Simulation summary

| Crystal | Symmetry | Case | Functional | Remark | Result |
|---|---|---|---|---|---|
| orthorhombic ordered HfTa₀.₅Nb₀.₅Ge | #71 | - | r²SCAN+D3(BJ)-ATM+SOC | - | average volume per atom 18.0 Å³ per atom |
| cubic TiAg₃NaS₄ | #215 | - | DFT-PBEsol | without LO-TO splitting | highest Γ-point phonon frequency 389 1/cm |
| monoclinic ordered SnCdSe₁.₅Te₀.₅ | #6 | - | DFT (r2SCAN) | - | density of states N(E) averaged over approximately EF ± 0.2 eV 0.088 states/eV per atom |
| Ni3C | R-3c | +2% biaxial strain in the (10-10) plane, other dimensions held | SG4 | - | density of states N(E) averaged over approximately EF ± 0.2 eV 0.670 states/eV per atom; strain energy Es 10.80 meV per atom; avg. in-plane stress (+ = tension) 8.696 GPa |
| tetragonal ZnCa₄O₅ | #79 | - | DFT-PBEsol | - | Hill-averaged shear modulus GH 66.73 GPa; Hill-averaged Young's modulus 167.7 GPa; elastic tensor component C11 211.9 GPa; elastic tensor component C12 92.14 GPa; elastic tensor component C13 62.58 GPa |
| rhombohedral ordered In₀.₅Ga₀.₅P₀.₅Sb₀.₅ | #160 | uniaxially strained by +3.6% along [0001] | v2-sregTM | - | density of states N(E) averaged over approximately EF ± 0.2 eV 0.086 states/eV per atom |
| CuSn3O4 | Amm2 | - | rVV10 | - | average volume per atom 18.3 Å³ per atom |
| tetragonal VNbLu₂O₈ | #82 | - | hybrid DFT (HSE06) | doubtful: the cell and its end members may not have kept one structure | energy of mixing ΔE_mix (reference states: LuVO₄ and LuNbO₄, both in space group I41/a) 5.529 meV per atom |
| Ti4GaSiC2 | P-6m2 | - | DFT (r2SCAN) | - | ρph(300 K) in the ab plane 17.05 μΩ cm; ρc (phonon-limited, 300 K) 33.77 μΩ cm; electron-phonon coupling strength λ 0.251; conduction-electron mean free path at 300 K 9.195 nm |
| Na2TlNbO4 | I-42m | -3% biaxial strain in the (001) plane | AM05 | - | strain energy Es 2.438 meV per atom; avg. in-plane stress (+ = tension) -0.721 GPa |
| trigonal WPbF₆ | #149 | - | DFT (r2SCAN) | doubtful: differences from other cells or methods may come from unequal k-meshes, smearings or other settings; without LO-TO splitting | highest Γ-point phonon frequency 565 1/cm |
| tetragonal ordered Sc₀.₈₇₅Ga₀.₁₂₅N | #139 | keeping the Sc₇InN₈ lattice | HSEsol | - | computed direct gap Eg,dir 1.120 eV |